Computed values

Formula  Symmetry  Functional  Result
TiIr2  Cmmm  MACE-MPA-0 (machine-learned potential)  lowest q = 0 optical phonon frequency ν_opt (minus sign if imaginary) 86.46 1/cm
Ba2Y2LiAg3  I4mm  SevenNet-l3i5 (machine-learned potential)  formation energy from the elements -0.17 eV per atom